Calculations on Nb$_{2}$Ni$_{3}$Ru$_{3}$ in Pmmm, orthorhombic with r2SCAN meta-GGA yield a real permittivity ε′ at 633 nm of 2.9 and an imaginary part of the relative permittivity at 633 nm of 45.

With r2SCAN meta-GGA, we obtain for La$_{2}$Rh$_{4}$Ge$_{3}$ in Cmce, orthorhombic a ΔH$_{f}$ of -0.9 eV per atom.

With r²SCAN+rVV10, we obtain for C10H8I2N2Zn in C2/c a ΔH$_{f}$ of -0.1 eV per atom.

Calculations on Fr$_{2}$PdPo$_{2}$ in Immm, orthorhombic with r²SCAN+rVV10 yield an average Bader volume of Fr of 44.6 Å3, an average Bader volume of Pd of 26.8 Å3 and an average Bader volume of Po of 46.3 Å3.